Computed values

At the PBEsol level, randomly placed Ti vacancies in Si1 Ti1 (space group #62) (12.0 defects per 100 lattice sites, i.e. 24% of the Ti sublattice) shows a typical Ti–Ti nearest-neighbor distance of 3.08 Å, a typical dNN(Ti→Si) of 2.51 Å and a typical Si–Si nearest-neighbor distance of 2.37 Å.